compound, symmetry, system, functional, work function [eV]
Ta₃W₂Ru (110), P4/mmm, 4.5 Å slab, vdW-DF2, 4.76
Ca₃MnGa₃Ge₂ (101̄0), P6̄2m, 18.1 Å slab, DFT-HSE06, 2.93
SrIr₄Ga₂Ge₄, -, "(001)-cut slab, roughly 9 angstroms thick, using the ordered phase's crystallographic axes", DFT-r2SCAN, 4.93
ScZn2Ga2, I4/mmm, "(100) surface, 3.9 Å film", DFT-r2SCAN, 4.03
Pd₅Ag₂ (001), C2/c, 10.7 Å slab, HISS, 4.70
Y₂CuAl₃ (010), Cm, 4.4 Å slab, r²SCAN+SOC, 4.00
Mg8Pt2Ni, C2/m, "(110) surface, 8.5 Å film", DFT-r2SCAN, 3.54
Co₆GaAl₅ (010), Cmmm, 6.0 Å slab, DFT (LDA), 4.99